First-principles data

According to HSE06 hybrid DFT, Si on C's site next to interstitial O in 4H-SiC (P63mc) (4H polytype, charge +1, spin 1/2, on the quasi-cubic site of C, about C1 symmetry, nucleus: C with 4 Si at 1.89 to 1.91 Å, 2.88 Å from the atom with the most spin) (remark: this charge is never the stable one) has an isotropic ¹³C hyperfine coupling a of 86.3 MHz, an axial ¹³C hyperfine coupling b (A∥ = a + 2b) of 14.1 MHz, a net spin on the atom (in its Voronoi cell) of 0.152 electrons, a net s spin on the atom (in its PAW sphere) of 0.014 electrons and a net p spin on the atom (in its PAW sphere) of 0.077 electrons. At the DD-PBE0 on HSE06 geometries level, Pd on C's site in C (Fd-3m) (charge +1, spin 1/2, about C3v symmetry, nucleus: C with 4 C at 1.52 to 1.55 Å, 5.44 Å from the atom with the most spin, mean of 3 alike) shows an isotropic ¹³C hyperfine coupling a of 7.20 MHz, an axial ¹³C hyperfine coupling b (A∥ = a + 2b) of 1.01 MHz and a net spin on the atom (in its Voronoi cell) of 0.007 electrons.